DFT results

- orthorhombic In6Zr5Y(001) surface (space group Immm, No. 71), thickness t = 13.4 Å: r2SCAN surface formation energy 1.38 J m⁻²
- tetragonal AlZnPdRh(110) surface (space group P4mm, No. 99), thickness t = 8.5 Å: PBEsol surface formation energy 1.74 J m⁻²